| Formula | Space group | Case | Method | Remark | Result |
|---|---|---|---|---|---|
| H/Si(001)-(2×1), H-covered everywhere but the reaction site | - | reaction Si2H6(g) → SiH3* + SiH3* (dissociative adsorption; SiH3 goes to the Si atom and SiH3 to the Sn atom) at the two atoms of one dimer (bare Si and bare Sn), surface supercell of 2.36 nm² | transition-state theory on HSE06-D3(BJ)//r2SCAN+rVV10 with a CCSD(T) cluster correction | r2SCAN+rVV10 missed its lab check on barriers; one fragment hasn't reached its own site | log₁₀ of the rate of crossing the barrier from the gas, per free site, in s⁻¹, at p = 1 Torr and T = 400 °C 1.5; log₁₀ of the rate of crossing the barrier from the gas, per free site, in s⁻¹, at p = 1 Torr and T = 600 °C 1.5; log₁₀ of the rate of crossing the barrier from the gas, per free site, in s⁻¹, at p = 1 Torr and T = 800 °C 1.6; log₁₀ of the rate of crossing the barrier from the gas, per free site, in s⁻¹, at p = 1 Torr and T = 1000 °C 1.7; log k (base 10, s⁻¹) referenced to the adsorbed state, T = 400 °C 8.4; log k (base 10, s⁻¹) referenced to the adsorbed state, T = 600 °C 9.2 |
| zinc-blende GaSb | F-43m | Ta on Ga's site, with the pure elements as reservoirs | rev-vdW-DF2 with HSE06 band edges | an unsure finite-size correction; not checked against measurements | formation energy for E<sub>F</sub> in the middle of the band gap 3.06 eV; favoured charge state with the Fermi energy at the middle of the band gap 0.00 e |
| adsorbed H atom (H_ad) on free-standing monolayer 1T-ZrS<sub>2</sub> | - | - | dielectric-dependent range-separated hybrid r2SCAN | - | preferred charge state when the Fermi level lies at the middle of the band gap 1 e; highest thermodynamically stable charge state 1 e; q<sub>min</sub> (stable charge states) -1 e |
| gaseous trifluoroacetylacetone (enol) (Htfac) | - | C atom (bonded to O and 2 C; C-O 1.31 Å, C-C 1.38 to 1.48 Å), isolated molecule | r2SCAN ΔSCF on r2SCAN+rVV10 geometries | - | C 1s binding energy (referenced to the vacuum level, calibrated to one measured line) 293.65 eV; ΔBE(C 1s) vs. gas-phase CH<sub>4</sub> (reference C bonded to 4 H) 2.81 eV; C 1s CLS in the initial-state approximation, relative to C bonded to 4 H in an isolated CH<sub>4</sub> molecule 3.97 eV; final-state contribution to the C 1s core-level shift relative to C bonded to 4 H in gas-phase CH<sub>4</sub> -1.16 eV |
| gas-phase reaction HCl + SiF(OSiH3)3 → HF + SiCl(OSiH3)3 | - | second reactant: a molecular model of a fluoride; surface modeled: silica | ωB97X-D3(BJ) | - | d(H-Cl) for the reacting bond of reactant 1 1.28 Å; Mayer bond order (MBO) of the reactive H–Cl bond in the first reactant 0.99; second reactant's reacting Si–F bond length 1.58 Å; Mayer bond order in reactant 2 of the Si–F bond involved in the reaction 1.22; Hirshfeld charge of the reacting Si atom in the second reactant 0.63 e |
| CaF2-type nickel disilicide | - | Si-site B | PBEsol | not checked against measurements | isotropic elastic dipole (positive for lattice expansion) -8.3 eV |
| gas-phase dissociation Hf(CF3)(OMe)3 → Hf(CF3)(OMe)2 + OCH3 | - | - | ωB97M-V//ωB97X-D3(BJ) | not checked against measurements | 0 K bond dissociation energy 5.44 eV |
| Σ9 (110) twist grain boundary in bcc Nb | - | - | r²SCAN | this method missed its lab check | grain boundary energy (γ<sub>gb</sub>) 0.555 J m⁻²; ΔV/A 0.11 Å |
| bare W(110) | - | inhibitor layer of butylphosphonic acid (bound by BuPO3H2 → PC4H10O3* + ½ H2), 1.48 nm² cell | rev-vdW-DF2//r2SCAN+rVV10 | r2SCAN+rVV10 missed its lab check on layers' densities and losses; its electronic state is in doubt | saturation coverage θ<sub>sat</sub> (filled until no sites remain or further molecules gain over 2.0 eV less than the first) 5.4 molecules per nm² |
| B2 YCd | - | r2SCAN-relaxed structure | r2SCAN + Boltzmann transport with a constant mean free path | not checked against measurements | orbital MR (B ⊥ I, Bλ = 100 T nm, three-axis average) 1.5 %; orbital MR (B ⊥ I, Bλ = 1000 T nm, three-axis average) 24 %; orbital Δρ/ρ (B ∥ I, three-axis average, Bℓ = 100 T nm) 0.35 %; orbital Δρ/ρ (B ∥ I, three-axis average, Bℓ = 1000 T nm) 6.5 % |
| conversion of adsorbed RhCl(CO)<sub>2</sub> and adsorbed AlI<sub>3</sub> into adsorbed AlClI<sub>3</sub> and adsorbed Rh(CO)<sub>2</sub> on Al/Rh-terminated RhAl(110) | - | - | RPBE//rev-vdW-DF2 | this method puts whole depositions too far uphill | reaction energy at infinite separation of the adsorbed species -0.56 eV |
| gaseous Mo(PMe3)2 | - | name: bis(trimethylphosphine)molybdenum | ωB97X-D3(BJ) | - | distance between the central Mo atom and a coordinating P atom 2.501 Å; θ(P–Mo–P) 180 ° |
| dissociation of adsorbed HfHN into adsorbed HfH and N on Hf/N-terminated HfN(100) | - | - | rev-vdW-DF2 | the saddle has no imaginary mode on a rigid slab; the program warned about an electronic state | d(Hf–N) at the transition state for the bond being cleaved 3.16 Å; q<sub>Bader</sub>(ads) at the TS -1.24 e; change in forward activation energy on including zero-point energy -0.01 eV |
| Ru(0001) (clean surface) | - | N atom (in C6H18N3Ti; bonded to 2 C and Ti, and to Ru of the surface; one of 2 alike) of the adsorbed product of the step Ti(NMe2)4 → Ti(NMe2)3* + NMe2*, adsorbate coverage of 0.99 per nm² | PBEsol ΔSCF on r2SCAN+rVV10 geometries | not checked against measurements; the product may have lower forms | N 1s core-level shift (CLS) from N bonded to 2 C and one Ti in an isolated TDMAT molecule, referred to the vacuum level by adding the adsorbate-free slab's work function 0.82 eV |
| gas-phase dissociation 4-CF3C6H4NH2 → C7H6F2N (SMILES Nc1ccc([C](F)F)cc1) + F | - | parent molecule: 4-(trifluoromethyl)aniline | B2GP-PLYP-D3(BJ)//ωB97X-D3(BJ) | not checked against measurements; spin-contaminated | 0 K bond dissociation energy 5.13 eV |
| ZnMe2 adsorbed on bare Si(100), with buckled dimers (p(2×2)) | - | coverage 0.85 per nm², reacted: split into ZnCH3 (on Si) and CH3 (on Si), 1 Zn-C bond opened | r2SCAN+rVV10 | - | minimum Zn-Si distance between adsorbate Zn and surface Si 2.33 Å; minimum C-Si distance between adsorbate C and surface Si 1.89 Å |
| Mo(110): P2* → 2 P* | - | - | r2SCAN+rVV10//rev-vdW-DF2 | the same calculation in rev-vdW-DF2 missed its lab check; no saddle was found on the path | peak energy of the proposed reaction pathway with respect to the adsorbed reactant 0.00 eV |
| Mo segregated at the Σ7 (321)[-111] symmetric tilt grain boundary in fcc Rh | - | preferred segregation site, areal solute density 1/0.81 nm⁻² | r²SCAN | - | minimum Mo-Rh distance from the solute 2.58 Å; Mo solute charge from Bader analysis 1.08 e; atomic volume of the Mo solute (Voronoi) 13.3 Å3 |
| amorphous InGaZnO4 | - | Zn atom (bonded to 4 O; to 5 O without the defect; 2.45 Å from the defect) at an O vacancy (charge +2; the missing O was bonded to 3 In and 1 Zn; nearest metals In at 2.2 Å, In at 2.4 Å, Zn at 2.5 Å, In at 2.5 Å and Zn at 3.1 Å) | r²SCAN | not checked against measurements; a learned potential made the glass; without the cell's charged background, about 0.2 eV higher per unit of positive charge; with the core hole its sign may differ | initial-state chemical shift of the Zn 1s binding energy from its mean in the defect-free film 0.70 eV; Zn 1s binding energy shift without final-state effects, relative to the same atom in the absence of the defect 0.68 eV |
| gaseous Hf(NCO)2 | - | name: bis(isocyanato)hafnium | ωB97M-V//ωB97X-D3(BJ) | not checked against measurements; spin-contaminated | negative-ion vertical detachment energy 1.53 eV |
| Al-terminated RuAl(100) surface with one Al atom at 2.8 Å depth replaced by Ag | - | - | rev-vdW-DF2 | this method missed its lab check on pure metals | substitution energy of Ag for Al relative to bulk Ag and bulk Al 3.04 eV; segregation energy E<sub>seg</sub> with respect to the same type of site at a depth of 5.8 Å (negative if this site is favoured) -0.32 eV |
| an intermediate of the gas-phase ligand exchange NiCl2 + AlH3 → NiHCl + AlH2Cl | - | triplet, with both the old and the new bonds | r2SCAN-D4//ωB97X-D3(BJ) | not checked against measurements | ΔH(298 K) relative to separated reactants -192.5 kJ mol⁻¹ |
| pristine monoclinic HfO<sub>2</sub>(-111) | - | C atom (bonded to O and 2 C) of intact adsorbed acetylacetone (enol), adsorbate coverage of 0.76 per nm² | HSE06 ΔSCF on r2SCAN+rVV10 geometries | its lab check passed, but had no case like this; at best metastable, as a reacted form is lower | C 1s XPS binding energy referred to the vacuum level of the surface before adsorption and calibrated to a single measured peak 292.03 eV |
| SrMoO<sub>3</sub>/t-KNbO<sub>3</sub> (P4mm)/SrMoO<sub>3</sub> (001) junction with MoO<sub>2</sub>-terminated electrodes at zero bias (short circuit) | - | t<sub>FE</sub> = 17 cation layers, KO-terminated, cubic perovskite SrMoO<sub>3</sub> strained to the FE lattice, sharp interfaces, single domain | r2SCAN+rVV10 | not checked against measurements; sensitive to the k-mesh; carriers spilled into the film in r2SCAN+rVV10, so barriers and fields reflect a pinned band edge, not the interface | D (mid-film) 31.2 μC/cm² |